DFT-r2SCAN predicts that Al substituting for Ga (next to 2 As and 2 Sb) in Ga4AsSb3 in P-4m2 (1 in 16) has a cell length a of 4.263 Å, a lattice parameter c of 12.01 Å, an average nearest-neighbor distance at the 4-coordinate dopant site of 2.583 Å and an atomic volume change ΔΩ/Ω0 of 0.077 %.
r2SCAN+SOC gives V_Pt⁰ (10-fold site) in SnPt₃La in P4mm (periodic cell with 30 atoms) a DOS within ~0.4 eV of EF of 0.433 states/eV per atom.
DFT-r2SCAN predicts that a (001) surface slab of VInO₄ (~7 Å thick, outermost O replaced by Se) has a net magnetization of 0.11 μB/atom.
HISS predicts that Sn_Ga in GaCu₂RuSc₄ in R3̄m (1 out of 4) has a DOS within ~0.4 eV of EF of 0.458 states/eV per atom.
LDA+U predicts that a sheet of MnSeF in P3m1 (3 layers) (remark: doubtful) has a work function φ of 5.97 eV.
r2SCAN+D3(BJ) predicts that a sheet of Zr2SeTe3 in Pm (1 layer) has a mean nearest-neighbour (NN) spacing of 2.795 Å, a z_max − z_min of the atomic positions of 3.613 Å, a cell length a of 3.941 Å and a b-axis lattice constant of 6.828 Å.
DSH predicts that Al2AsSb in Fdd2 has a calculated bandgap energy of 1.91 eV.
DFT (LDA) predicts that the (001) surface plane of Ba₂PN₃ in P1̄ (film 12.5 angstroms in thickness) (remark: doubtful: it includes the strain energy of another functional's geometry) has a γ_surf of 1.09 J m-2.
DFT-PBEsol gives TaNb2Mo3 in Pmma a V/N of 16.3 Å³ per atom.
DFT (LDA) gives a Bi atom occupying an Al lattice site in B8 aluminium arsenide (1 out of 18) (remark: doubtful: it includes the strain energy of another functional's geometry) a ΔE_sub of 1.73 eV.
DFT (LDA) predicts that PdRh₆Ru in P4/mmm has a DOS within ~0.4 eV of EF of 1.256 states/eV per atom.
r2SCAN+SOC gives V_Al⁰ in Al₃CrHf₃Ge₂ in P31m (periodic cell with 27 atoms) a DOS within ~0.4 eV of EF of 0.494 states/eV per atom, a net spin magnetization integrated over the cell of 4.45 Bohr magnetons, a maximum site-projected spin moment of 2.326 Bohr magnetons and a maximum absolute m_orb over all atomic sites of 0.021 Bohr magnetons.
PBEsol+DMFT predicts that the (112̄0) surface plane of Cu₂Co in P6̄m2 (film 3.7 angstroms in thickness) has a calculated bandgap energy of 0.00 eV.
HSE06+D3(BJ) predicts that V_S⁰ (next to 3 Sb and 3 Sr) in Sr₃Sb₂S₄Te₂ in R3̄m (periodic cell with 33 atoms) has a calculated width of the largest electronic gap close to EF of 0.678 eV and a calculated HOMO-LUMO gap of 0.678 eV.
HSE03+SOC gives SnZnKCs in Ama2 a conduction-band effective mass of 0.64 mₑ.
DFT-r2SCAN gives AuHfN in Pmmn a formation enthalpy of -1.24 eV atom⁻¹.
BEEF-vdW predicts that In_Si in stannite ZnCu₂SiTe₄ in I4̄2m (1 out of 4) (remark: doubtful: it includes the strain energy of another functional's geometry) has a ΔE_sub of -0.61 eV.
r2SCAN+rVV10 gives Ir substituting for Se (site 1 of 2) in γ-GaSe in R3m (1 in 14) a ΔE_sub of 3.60 eV.
DFT-r2SCAN predicts that the (010) surface plane of PtCoLa₂Ge₄ in Amm2 (film 8.6 angstroms in thickness) has a mean nearest-neighbour (NN) spacing of 2.558 Å, a distance between the top and bottom atomic planes of the slab of 6.889 Å and a shortest interatomic contact of 2.295 Å.
DFT-HSE06 predicts that a (010) film of Ca2MnO4 (about 14 Å thick (on the ordered crystal's own axes), with Mg for the outermost Ca) has a CBM depth below vacuum of 4.71 eV.
DFT-r2SCAN predicts that Ce substituting for Ti in tetragonal PbTiO3 in P4mm (25% Ce) (remark: doubtful: it relaxed to a cell whose proportions differ from the given one's by over 8%) has a calculated width of the largest electronic gap close to EF of 1.618 eV and a calculated HOMO-LUMO gap of 1.618 eV.
mBEEF gives Rh_Al⁰ (site 4 of 4) in Al₇Ni₅Rh₂ in P2/m (relative to the pure elements, supercell of 28 atoms) (remark: doubtful: it includes the strain energy of another functional's geometry) an E_f of 2.32 eV.
PET-OMat-S+D3(BJ) (machine-learned potential) predicts that In_Zn (site 2 of 3) in Zn₃Cd₃Se₂Te₄ in P3m1 (1 out of 9) has a ΔE_sub of 0.69 eV.
BLYP predicts that N_O (site 3 of 4) in ZrSrGe₂O₇ in C2 (1 out of 21) has a net spin magnetization integrated over the cell of 1 Bohr magnetons and a maximum site-projected spin moment of 0.559 Bohr magnetons.